DFT results

[DFT-r2SCAN] rhombohedral La2Th2O7 [R-3m]: K_0 = 150 GPa
[DFT-r2SCAN] cubic Ti4Ni2O [Fd-3m]: K_0 = 170 GPa
[DFT-r2SCAN] Ta4Ni2O [Fd-3m]: K_0 = 255 GPa
[DFT-r2SCAN] monoclinic TaNb6W3 [P21/m]: K_0 = 213 GPa
[DFT-r2SCAN] hexagonal Hf5Al4 [P63/mcm]: K_0 = 117 GPa
[DFT-r2SCAN] cubic Hf2OsZn [Fm-3m]: K_0 = 176 GPa
[DFT-r2SCAN] tetragonal HfRu2PdIn2 [P4/mmm]: K_0 = 174 GPa
[DFT-r2SCAN] tetragonal V5Ni4P4 [I4/m]: K_0 = 227 GPa
[r2SCAN+rVV10] beta-TeO3: K_0 = 119 GPa
[DFT-r2SCAN] cubic Sc3GaO [Pm-3m]: K_0 = 113 GPa
[DFT-r2SCAN] Ti3GaC [Cmcm]: K_0 = 157 GPa
[DFT-r2SCAN] Hf5ZnB8 [Pmma]: K_0 = 214 GPa